CsAcNb2O7 in P4/mmm
functional: DFT-r2SCAN
mean Bader charge (Cs): 0.90 e
mean Bader charge (Ac): 2.31 e
mean Bader charge (Nb): 2.83 e
mean Bader charge (O): -1.27 e

Mn2 Si1 in #139
functional: DFT-r2SCAN
largest spin moment within a sphere: 2.70 μB

Cs2KTaTe4 in I-42m
functional: r2SCAN+rVV10
mean Bader charge (Cs): 0.77 e
mean Bader charge (K): 0.81 e
mean Bader charge (Ta): 1.48 e
mean Bader charge (Te): -0.96 e

Br1 O4 W1 Y1 in #12
functional: DFT-r2SCAN
electrons per atom (filled shells, Y 4d): 1.1
band centre from the valence band top (filled shells, Y 4d): -4.03 eV
electrons per atom (filled shells, W 5d): 3.1
band centre from the valence band top (filled shells, W 5d): -5.53 eV
electrons per atom (filled shells, O 2p): 4.8
band centre from the valence band top (filled shells, O 2p): -4.00 eV

Ca1 Cu1 F4 in #140
functional: DFT-r2SCAN
electron density of states mass: 38 m_e
effective density of conduction states at 300 K: 5.9e+21 per cm³
distance to the next conduction band of its spin: 0.00 eV
hole mass: 33 m_e
hole density of states mass: 16 m_e
effective density of valence states at 300 K: 1.7e+21 per cm³

Na3 Pu2 S6 Sc1 in #12
functional: DFT-r2SCAN
energy above hull: 12 meV/atom
cohesive energy: 4.57 eV/atom
density: 4.86 g/cm³
formation energy with spin-orbit coupling: -1.941 eV/atom

Bi4 Mg4 Pd5 in #160
functional: DFT-r2SCAN
unscreened plasma energy of free electrons: 4.52 eV
least unscreened plasma energy over polarisations: 3.56 eV
lowest plasmon: 13.17 eV
sunlight absorbed by an opaque piece: 45 %
daylight through a 10 nm film: 37 %
width of hyperbolic range: 0.00 eV

Co1 Ge1 Rh1 Zn1 in #216
functional: DFT-r2SCAN
bulk modulus: 185 GPa

Na1 O12 P3 Ti2 in #167
functional: DFT-r2SCAN
mean electron mass: 15.00 electron masses

Na1 O3 Rb1 Ti1 in #15
functional: DFT-r2SCAN
electron mass (at 6° from the normal to the ab plane): 1.3 m_e
electron mass (at 6° from a): 2.4 m_e
electron mass (along b): 8.6 m_e

C17H15NO3 in P-1
functional: r2SCAN+rVV10
hole mass (along a): 1.7 m_e

Ba4YPt3O12 in C2/m
functional: DFT-r2SCAN
magnetisation: 0.037 T
spin polarisation at Fermi level: -62 %

La1 O6 Rh1 Sr2 in #14
functional: DFT-r2SCAN
net moment: 0.2 μB per atom

Hf1 La1 Zn2 in #123
functional: DFT-r2SCAN
colour CIELAB (L*): 78
colour CIELAB (a*): 3
colour CIELAB (b*): -6
colour CIELAB (C*): 7

La2 P3 Pd4 in #119
functional: DFT-r2SCAN
calculated band gap: 0.0 eV

Ce2 Rb2 S6 U1 in #12
functional: r2SCAN+rVV10
energy above hull: 34 meV/atom
cohesive energy: 5.18 eV/atom
density: 4.22 g/cm³
formation energy with spin-orbit coupling: -2.017 eV/atom

Al2 Ca1 Cu4 in #139
functional: DFT-r2SCAN
plasma frequency: 5.67 eV
rms Fermi velocity: 7.82 ×10⁵ m/s
resistivity times mean free path: 12.3 ×10⁻¹⁶ Ω m²
lowest plasma frequency: 4.99 eV
highest plasma frequency: 5.99 eV
resistivity times mean free path along best axis: 11.0 ×10⁻¹⁶ Ω m²

Au1 Br3 K4 in #65
functional: r2SCAN+rVV10
mean Bader charge (K): 0.83 e
mean Bader charge (Au): -0.80 e
mean Bader charge (Br): -0.84 e

Bi1 Hf2 Ir2 Sb1 in #6
functional: DFT-r2SCAN
hole mass (along b): 0.43 m_e
hole mass (at 15° from the normal to the bc plane): 0.49 m_e
hole mass (at 15° from c): 0.59 m_e

Cu2 Ge2 La3 Rh2 Si2 in #71
functional: DFT-r2SCAN
volume: 20 Å³ per atom

Ni2 O6 Te1 Zn1 in #58
functional: r2SCAN+U
elastic constant (C44): 66.2 GPa
elastic constant (C55): 79.1 GPa
elastic constant (C66): 79.0 GPa

As1 Si1 Te2 Zr2 in #115
functional: r2SCAN+rVV10
interband ε2 (0.5 eV): 9.2
interband ε2 (0.75 eV): 7.8
interband ε2 (1 eV): 6.0
interband ε2 (1.25 eV): 4.1
interband ε2 (1.5 eV): 5.2
interband ε2 (2 eV): 12

In1 Pt1 Ti4 in #12
functional: DFT-r2SCAN
electrons per atom (filled shells, Ti 3d): 2.9
band centre from the Fermi level (filled shells, Ti 3d): -1.47 eV
electrons per atom (filled shells, Pt 5d): 8.9
band centre from the Fermi level (filled shells, Pt 5d): -4.16 eV
electrons per atom (filled shells, In 5s): 1.2
band centre from the Fermi level (filled shells, In 5s): -6.32 eV

LaY3Al2 in Pmc21
functional: DFT-r2SCAN
states at the Fermi level: 0.84 per eV per atom

B4 Mn2 V1 in #71
functional: DFT-r2SCAN
field gradient Vzz (V): 1.65 ×10²¹ V/m²
field gradient's asymmetry (V): 0.08
quadrupole coupling size (V): 2.08 MHz
highest NQR line (V): 0.445 MHz
field gradient Vzz (Mn): -0.93 ×10²¹ V/m²
field gradient's asymmetry (Mn): 0.55

Cr1 K2 P2 S7 in #12
functional: r2SCAN+rVV10
mean Bader charge (K): 0.85 e
mean Bader charge (Cr): 1.42 e
mean Bader charge (P): 1.53 e
mean Bader charge (S): -0.88 e

Pd1 Ru1 Sb2 Ti2 in #122
functional: r2SCAN shifted to the HSE06 gap
refractive index at long wavelengths: 4.23
electronic permittivity: 17.9
refractive index at 589 nm: 5.85
birefringence at long wavelengths: 0.017
birefringence at 589 nm: 0.386
onset of direct absorption at 1 per μm: 1.46 eV

UCoSiC in P4/nmm
functional: DFT-r2SCAN
mean Bader charge (U): 1.89 e
mean Bader charge (Co): -0.69 e
mean Bader charge (Si): 0.87 e
mean Bader charge (C): -2.06 e

Mg1 Pt3 Ti2 in #123
functional: DFT-r2SCAN
permittivity at 633 nm (ε1): -7.1
permittivity at 633 nm (ε2): 22

Br6 Li1 Mo1 Tl1 in #147
functional: r2SCAN+U+rVV10
mean electron mass: 4.40 electron masses

Pd1 Sn4 Sr1 in #63
functional: DFT-r2SCAN
width of hyperbolic range: 0.00 eV
mean interband ε2 from 800 to 2500 nm: 52

Am1 Nb1 O4 in #13
functional: DFT-r2SCAN
electrons per atom (filled shells, Am 6d): 1.1
band centre from the valence band top (filled shells, Am 6d): -4.82 eV
electrons per atom (filled shells, Am 5f): 6.2
band centre from the valence band top (filled shells, Am 5f): -0.48 eV
electrons per atom (filled shells, Nb 4d): 2.5
band centre from the valence band top (filled shells, Nb 4d): -5.34 eV